r2SCAN run on orthorhombic ZrNiSi (space group Pnma, #62) finished: total magnetic moment per atom = 0.00 Bohr magnetons per atom
PBEsol run on orthorhombic Hf₃Pt₃In₂Sb (space group Imm2, #44) finished: total magnetic moment per atom = 0.00 Bohr magnetons per atom
r2SCAN run on La2Ti3O9 (space group Cm) finished: total magnetic moment per atom = 0.00 Bohr magnetons per atom
r2SCAN+rVV10 run on cubic RhAsSe (space group P2₁3, #198) finished: total magnetic moment per atom = 0.00 Bohr magnetons per atom
r2SCAN run on monoclinic KAg₂PaTe₄ (space group C2/m, #12) finished: total magnetic moment per atom = 0.00 Bohr magnetons per atom
HSE06+D3 run on As2Se3 (space group C2) finished: total magnetic moment per atom = 0.00 Bohr magnetons per atom
r2SCAN+U run on orthorhombic YFeO₃ finished: total magnetic moment per atom = 0.00 Bohr magnetons per atom
HSE06 run on tetragonal In₅Ga₂AlAs₈ (space group I4̄m2, #119) finished: total magnetic moment per atom = 0.00 Bohr magnetons per atom
r2SCAN run on cubic Ba₃La₂Si₃O₁₂ (space group Ia3̄d, #230) finished: total magnetic moment per atom = 0.00 Bohr magnetons per atom
r2SCAN run on CaPd3O4 (space group Pm-3n) finished: total magnetic moment per atom = 0.00 Bohr magnetons per atom
r2SCAN run on CsTh6Al7Si11 (space group P-6m2) finished: total magnetic moment per atom = 0.00 Bohr magnetons per atom
r2SCAN run on LaMgSi (space group Pnma) finished: total magnetic moment per atom = 0.00 Bohr magnetons per atom
r2SCAN+rVV10 run on Hg2SnS4 (space group I-4) finished: total magnetic moment per atom = 0.00 Bohr magnetons per atom
r2SCAN+rVV10 run on LiZnSnSbO6 (space group Pnn2) finished: total magnetic moment per atom = 0.00 Bohr magnetons per atom
r2SCAN run on KCoO2 (space group P63/mmc) finished: total magnetic moment per atom = 0.00 Bohr magnetons per atom
r2SCAN run on tetragonal In₃GaAl₄As₈ (space group P4̄, #81) finished: total magnetic moment per atom = 0.00 Bohr magnetons per atom
r2SCAN run on trigonal CuHf₃S₆ (space group P31m, #157) finished: total magnetic moment per atom = 0.00 Bohr magnetons per atom
r2SCAN run on orthorhombic Ti₇Al₁₃ (space group Pmmm, #47) finished: total magnetic moment per atom = 0.00 Bohr magnetons per atom
r2SCAN+rVV10 run on trigonal Sn(SeO₃)₂ (space group P3̄, #147) finished: total magnetic moment per atom = 0.00 Bohr magnetons per atom
r2SCAN+U run on tapiolite FeTa₂O₆ finished: total magnetic moment per atom = 0.00 Bohr magnetons per atom
r2SCAN run on rhombohedral CdCN₂ (space group R3̄m, #166) finished: total magnetic moment per atom = 0.00 Bohr magnetons per atom
r2SCAN+rVV10 run on monoclinic ZnIn₂SnN₄ (space group Pc, #7) finished: total magnetic moment per atom = 0.00 Bohr magnetons per atom
r2SCAN+rVV10 run on tetragonal Ca₄Mg₂OsO₄ (space group I4/mmm, #139) (remark: the magnetic order is undecided) finished: total magnetic moment per atom = 0.02 Bohr magnetons per atom
r2SCAN run on hexagonal ScNi₄Si (space group P6₃/mmc, #194) finished: total magnetic moment per atom = 0.00 Bohr magnetons per atom